compound, symmetry, case, theory, result
Hf2Co4Ga3(010) surface, No. 12, 6.4 Å film, DFT-PBEsol, mean distance to the nearest neighbour 2.445 Å; distance between the film's outermost nuclei 4.837 Å; shortest distance between two atoms 2.406 Å
rocksalt InP, No. 225, "Ag_In defect, 12.5% Ag", r2SCAN+SOC, density of states within about 0.4 eV of the Fermi level 0.437 states/eV per atom
Pb2In3GaO8, R-3m, -, DFT-r2SCAN, volume 14 Å³/atom
BeZnS2, No. 115, "P_S defect, 1 in 16", PET-OMat-S (machine-learned potential), substitution energy 2.1 eV